{"formula": "MeCpPtMe3 + clean Cu(100) adsorption system", "case": "molecularly adsorbed at 0.99 per nm²", "xc": "rev-vdW-DF2", "remark": "partly dissociated, with a bond stretched by over 18%", "closest bonding distance of adsorbate Pt to surface Cu [Å]": 2.65}